Calculated properties

Be2Ru(10-10) slab (P6_3/mmc), 3.7 Å film by MS-PBEl -> E_vac − E_F 4.5 eV